Calculated properties

formula & symmetry & system & theory & remark & migration barrier for interstitial Cu along the easiest path, by HSE06 [eV] \\
\hline
monoclinic TiTaO₃N & P2₁/c & ion: Cu, by: interstitial, directions: 1 & HSE06 (on a learned potential's structures, which DFT didn't relax again where its forces were small, with any size correction from that potential's own relaxations, and in HSE06's lattice) & - & 1.23 \\
orthorhombic Sr₂AlCrO₅ & Ima2 & ion: Cu, by: interstitial, directions: 1 & a search for hops corrected in HSE06 (with a learned potential, which alone relaxed some or all structures) & - & 0.93 \\
pyrochlore samarium zirconate & - & ion: Cu, by: interstitial, directions: 1 & a search for hops corrected in HSE06 (with a learned potential, which alone relaxed some or all structures) & - & 1.39 \\
Ca6SnO8 & P63/mmc & - & HSE06 (on a learned potential's structures, which DFT didn't relax again where its forces were small, with any size correction from that potential's own relaxations, and in HSE06's lattice) & - & 3.25 \\
pyrochlore lanthanum hafnate & - & ion: Cu, by: interstitial, directions: 1 & a search for hops corrected in HSE06 (with a learned potential, which alone relaxed some or all structures) & - & 1.29 \\
rhombohedral FeIn₂GaO₆ & R3 & ion: Cu, by: interstitial, directions: 1 & a search for hops corrected in HSE06 (with a learned potential, which alone relaxed some or all structures) & - & 1.59 \\
MgAlBO4 & Pnma & ion: Cu, by: interstitial, directions: 1 & HSE06 (on a learned potential's structures, which DFT didn't relax again where its forces were small, with any size correction from that potential's own relaxations, and in HSE06's lattice) & - & 0.57 \\
rhombohedral BiRhO₃ & R3c & ion: Cu, by: interstitial, directions: 1 & a search for hops corrected in HSE06 (with a learned potential, which alone relaxed some or all structures) & - & 0.99 \\
ZnAl3GeN5 & P1 & ion: Cu, by: interstitial, directions: 1 & a search for hops corrected in HSE06 (with a learned potential, which alone relaxed some or all structures) & - & 1.82 \\
monoclinic LaHfSiB₃O₁₀ & Pc & ion: Cu, by: interstitial, directions: 1 & HSE06 (on a learned potential's structures, which DFT didn't relax again where its forces were small, with any size correction from that potential's own relaxations, and in HSE06's lattice) & - & 2.86 \\
cubic Ni₂In₂O₇ & Fd-3m & ion: Cu, by: interstitial, directions: 1 & HSE06 (on a learned potential's structures, which DFT didn't relax again where its forces were small, with any size correction from that potential's own relaxations, and in B3LYP's lattice) & - & 1.61 \\
orthorhombic Ce₂ZrO₆ & Ccce & ion: Cu, by: interstitial, directions: 1 & a search for hops corrected in HSE06 (with a learned potential, which alone relaxed some or all structures) & here with no correction for the supercell's size & 1.37 \\
monoclinic Ca₃Lu₄O₉ & C2/m & ion: Cu, by: interstitial, directions: 1 & a search for hops corrected in HSE06 (with a learned potential, which alone relaxed some or all structures) & - & 1.37 \\
cubic manganese(II) arsenate (Mn₃(AsO₄)₂) & P4₃32 & ion: Cu, by: interstitial, directions: 1 & HSE06 (on a learned potential's structures, which DFT didn't relax again where its forces were small, with any size correction from that potential's own relaxations, and in HSE06's lattice) & here with no correction for the supercell's size & 0.77 \\
GaAl3O6 & Ia-3 & ion: Cu, by: interstitial, directions: 1 & HSE06 (on a learned potential's structures, which DFT didn't relax again where its forces were small, with any size correction from that potential's own relaxations, and in HSE06's lattice) & - & 1.54 \\
trigonal Ca₂Nd₂Mn₂O₉ & P321 & ion: Cu, by: interstitial, directions: 1 & HSE06 (on a learned potential's structures, which DFT didn't relax again where its forces were small, with any size correction from that potential's own relaxations, and in HSE06's lattice) & - & 2.88 \\